DFT results

[r²SCAN+rVV10] CsSc5Al2Hf2N10 (P-3m1): shear modulus = 117 GPa, Young's modulus = 288 GPa
[r²SCAN] Mg2Cd14TeS15 (P4/mmm): shear modulus = 39 GPa, Young's modulus = 99 GPa
[GGA-PBEsol] Mg3MnBe2Al3 (P-62m): shear modulus = 31 GPa, Young's modulus = 81 GPa
[r²SCAN+rVV10] Cs3Li2CuTe3 (Cmme): shear modulus = 10 GPa, Young's modulus = 26 GPa
[r²SCAN+rVV10] Rb4Li8Bi3 (P-3m1): shear modulus = 5 GPa, Young's modulus = 13 GPa
[r²SCAN] RaO2 (I4/mmm): shear modulus = 37 GPa, Young's modulus = 94 GPa
[r²SCAN+rVV10] RhCuGa2 (Cmme): shear modulus = 84 GPa, Young's modulus = 217 GPa
[r²SCAN+rVV10] Cu2Zn3Br8 (P-4): shear modulus = 9 GPa, Young's modulus = 23 GPa